Computed values

At the MVS level, CsTiS2 (R3m) shows a spin polarization ratio near the Fermi energy of 98.63 % and a largest on-site spin moment of 0.847 Bohr magnetons.
At the rSCAN level, Rb3SiH7 (P4/mbm) shows a calculated direct band gap of 3.439 eV.
At the r2SCAN meta-GGA level, Sc2Hf2Pd9Pt3 (Fmm2) shows a crystal density of 13.08 g/cm³, an average nearest-neighbor distance of 2.795 Å, a lattice constant a of 7.951 Å, a length of lattice vector b of 7.973 Å and a c lattice constant of 15.94 Å.
At the HSE06 hybrid DFT level, BeAu2SiTeSe3 (P1) shows a calculated direct band gap of 1.807 eV.
At the r2SCAN meta-GGA level, RbInI4O12 (C2) shows an effective mass of electrons of 1.63 m₀.
At the r2SCAN meta-GGA level, Ga2Al5P7 (R3m) shows a m_h* (harmonic average over directions) of 0.374 m₀.
At the DFT (PBEsol) level, Ti7Fe4Co2 (C2/m) (at 3 GPa) shows a lattice constant a of 8.438 Å, a length of lattice vector b of 4.778 Å, a c lattice constant of 8.771 Å, a crystal density of 6.715 g/cm³, an average nearest-neighbor distance of 2.447 Å and a shortest bond length from Fe to its first coordination sphere of 2.337 Å.
At the r2SCAN meta-GGA level, TaW3Ir2 (Cmmm) shows a crystal density of 19.74 g/cm³, an average nearest-neighbor distance of 2.724 Å, a lattice constant a of 3.916 Å, a length of lattice vector b of 3.920 Å, a c lattice constant of 12.24 Å and a mean bond length between the Ir site and its 14 nearest neighbours of 2.933 Å.
According to DFT (PBEsol), Ca2ReO4 (I4/mmm) has an average DOS within approximately ±0.2 eV of the Fermi level of 0.263 states/eV per atom.
At the optB86b-vdW level, CsCl-type PdIn ((110)-plane biaxial strain: +1.2%) shows an atomic volume of 18 Å³ per atom.
At the rVV10 level, C4H5BrN2O (P-1) shows a m_h* (harmonic average over directions) of 3.110 m₀.
At the r2SCAN meta-GGA level, Mg4ZnCdS6 (C2) shows a photon energy at which the absorption coefficient reaches 10 μm⁻¹ of 3.971 eV, a spectral reflectance at 589 nm of 19.75 %, a real part of the complex refractive index at 589 nm of 2.600, an extinction coefficient k at 589 nm of 0.001, a real part of the complex refractive index at 193 nm of 2.841 and an extinction coefficient k at 193 nm of 2.058.